Calculations on CoMo5Ta6 (Immm) with r2SCAN yield a cell parameter a of 4.512 angstrom, a b of 6.373 angstrom, a c of 13.55 angstrom, a ρ_calc of 13.85 g cm⁻³, a mean nearest-neighbor separation of 2.746 angstrom and a minimum atomic pair distance r_min of 2.724 angstrom. With rVV10, we obtain for stannous chloride (SnCl2) (C2/m) a cell parameter a of 12.39 angstrom, a b of 4.195 angstrom and a c of 9.611 angstrom.